Calculated properties

We ran PBEsol ΔSCF on r2SCAN+rVV10 geometries on a surface Y atom (bonded to 5 O, and to O of the adsorbate; 1.4 Å below the adsorbate-free surface's top heavy atom; one of 3 alike) beside reacted acetic acid (split into C2H3O2 (on Y) and H (on O)) on fluorinated bixbyite Y2O3(111), with 3.1 bridging F per nm² (coverage 0.52 per nm²) (remark: its lab check passed, but had no case like this; other products may be lower; less sure for a transition metal in a compound) and found that its Y 3d5/2 BE shift from the substrate signal is 0.49 eV.